First-principles data

The band of the antisymmetric Hf-O stretch of O bonded to C and two Hf (mixed with the skeletal bend at Hf bonded to seven O; one mode per cell) at the reacting site after the step O-H* + Hf(OMe)4 → O-Hf(OMe)3* + MeOH on hydroxylated monoclinic HfO2(-111), with 2.3 terminal OH and 2.3 bridging OH per nm² (1.3 nm² cell) was studied in rev-vdW-DF2 (remark: not checked against measurements; the product may have lower forms; less sure, as it couples to atoms that were held), where its infrared intensity I⊥ (per cell, field perpendicular to the surface plane) equals 19 km/mol.

Within RPBE//rev-vdW-DF2, the surface dissociation step CH₃CH₂CH₂C* + * → CH₃CH₂CHC* + H* on Al/Ni-terminated NiAl(110) (remark: not checked against measurements) is found to have a ΔEr (each adsorbed species calculated separately) of 0.34 eV.